Computed values

- CHCHC adsorbed on Rh(111) precovered with 3.0 I per nm², 1.01 nm² cell: rev-vdW-DF2 minimum adsorbate–surface C–Rh distance 1.94 Å, longest carbon-carbon bond length in the adsorbate 1.44 Å, adsorbate C–H bond length 1.10 Å
- Rh(acac)3 adsorbed on Al/Rh-terminated RhAl(110), acac: acetylacetonate: rev-vdW-DF2 minimum adsorbate–surface C–Rh distance 2.19 Å, minimum adsorbate–surface O–Al distance 1.87 Å, longest carbon-carbon bond length in the adsorbate 1.53 Å, maximum Rh-O bond length within the adsorbate 2.08 Å, maximum C-O bond length within the adsorbate 1.44 Å